Within DFT-r2SCAN, La5Pt3Cu2Al15 [I4mm] is found to have a mean Bader charge on lanthanum atoms of 1.44 e, a mean Bader charge on platinum atoms of -3.52 e, a mean Bader charge on copper atoms of -2.17 e and a mean Bader charge on aluminum atoms of 0.51 e.
Within r2SCAN+rVV10, triclinic CuC3N7H4 [P-1, triclinic] is found to have a mean Bader charge on copper atoms of 1.10 e, a mean Bader charge on carbon atoms of 0.36 e, a mean Bader charge on nitrogen atoms of -0.36 e and a mean Bader charge on hydrogen atoms of 0.09 e.